First-principles data

When the reaction CO* → C* + O* on Ir(211) precovered with 9.1 CO per nm² (1.09 nm² cell) is calculated with rev-vdW-DF2, the TS C···O distance (bond cleavage) is 2.17 angstrom, the magnitude of the imaginary frequency at the transition state in the rigid-slab approximation is 365 1/cm, the net Bader charge on the adsorbate in the activated complex is -1.04 e and the ΔZPE‡ (forward) is -0.09 eV.
When the CO(a) → C(a) + O(a) step on a Ni2Al3(10-11) slab with Al termination is calculated with rev-vdW-DF2, the TS C···O distance (bond cleavage) is 2.07 angstrom, the magnitude of the imaginary frequency at the transition state in the rigid-slab approximation is 259 1/cm, the net Bader charge on the adsorbate in the activated complex is -3.57 e and the ΔZPE‡ (forward) is -0.03 eV.
We ran rev-vdW-DF2 on the reaction COOH* → CO* + OH* on Al/Cu-terminated η2-CuAl(001) (axes b < c < a) and found that its TS C···O distance (bond cleavage) is 1.84 angstrom, its magnitude of the imaginary frequency at the transition state in the rigid-slab approximation is 192 1/cm, its net Bader charge on the adsorbate in the activated complex is -1.42 e and its ΔZPE‡ (forward) is -0.10 eV.
We ran rev-vdW-DF2 on the O-transfer step from adsorbed CH2CCH2O to the Co(0001) surface, CH2CCH2O* → CH2CCH2* + O* and found that its TS C···O distance (bond cleavage) is 1.89 angstrom, its magnitude of the imaginary frequency at the transition state in the rigid-slab approximation is 418 1/cm, its net Bader charge on the adsorbate in the activated complex is -1.22 e and its ΔZPE‡ (forward) is -0.07 eV.
When the reaction HCHO* → CH2* + O* on Ru(0001) precovered with 5.9 C2H5 per nm² (1.02 nm² cell) is calculated with rev-vdW-DF2, the TS C···O distance (bond cleavage) is 1.94 angstrom, the magnitude of the imaginary frequency at the transition state in the rigid-slab approximation is 503 1/cm, the net Bader charge on the adsorbate in the activated complex is -0.92 e and the ΔZPE‡ (forward) is -0.08 eV.